Task: estimate the HSE06 result for RbLiMgCl<sub>4</sub> (I4mm).
Answer: calculated bandgap energy 5.39 eV

Task: estimate the HSE06 result for ordered GeS<sub>0.5</sub>Te<sub>0.5</sub> (Cm) (+1% biaxial strain parallel to (001), zero out-of-plane strain).
Answer: calculated bandgap energy 0.95 eV

Q: What does r2SCAN+D3(BJ) give for BaBi<sub>2</sub>O<sub>4</sub> (C2/m) (+2.4% biaxial strain parallel to (100), zero out-of-plane strain)?
A: The calculated bandgap energy is 3.11 eV.

Task: estimate the HISS result for Be2Cd2STe3 (Pmm2) (on the lattice of Be2Hg2STe3).
Answer: calculated bandgap energy 2.29 eV

Task: estimate the PBEsol result for IrSbP (P2<sub>1</sub>/c) (biaxial ε<sub>∥</sub> = +1.5%, (001) plane).
Answer: calculated bandgap energy 0.86 eV

Task: estimate the LDA result for PtPbF<sub>6</sub> (R-3).
Answer: calculated bandgap energy 1.92 eV

Q: What does LDA give for Sc<sub>2</sub>HfS<sub>4</sub> (Cmmm)?
A: The calculated bandgap energy is 0.00 eV.

Q: What does Hartree-Fock+SOC give for OsGa3 (P42/mnm) (at 9 GPa)?
A: The calculated bandgap energy is 5.64 eV.

Task: estimate the PBEsol+DMFT result for Nb2W (I4/mmm).
Answer: calculated bandgap energy 0.00 eV

Task: estimate the r2SCAN0 result for Al3PSb2 (P3m1) (at 3 GPa).
Answer: calculated bandgap energy 2.00 eV

Q: What does HSE06 give for Hf<sub>5</sub>ZrGa<sub>3</sub>N<sub>3</sub> (Cm)?
A: The calculated bandgap energy is 0.00 eV.

Task: estimate the HSE06 result for CaPdAu<sub>4</sub> (F-43m).
Answer: calculated bandgap energy 0.00 eV

Q: What does HSE06 give for LiLa2CuO2Se2 (P-4m2)?
A: The calculated bandgap energy is 3.07 eV.

Q: What does DD-r2SCANH give for Mg5ZnO6 (P-3m1)?
A: The calculated bandgap energy is 7.16 eV.

Task: estimate the HSE06 result for KNaSbH (P3m1).
Answer: calculated bandgap energy 1.43 eV

Task: estimate the HSE06 result for HfNiSi<sub>2</sub> (P4/nmm).
Answer: calculated bandgap energy 0.00 eV